Q: What does PBEsol on HSE06 geometries give for the Y–H complex (Y(Hf)–H(i)) in monoclinic HfO2 in P2_1/c (charge -1, spin 1/2, about C1 symmetry, nucleus: Hf with 7 O at 2.05 to 2.23 Å, 3.34 Å from the atom with the most spin) (remark: hardly checked against measurements for such a metal; this charge is never the stable one; the orbital term is left out, and may be large; the isotropic part lacks core polarization)?
A: The isotropic hyperfine coupling constant of ¹⁷⁷Hf is 15.5 MHz and the ¹⁷⁷Hf anisotropic hyperfine parameter b (A∥ = a + 2b) is -1.10 MHz.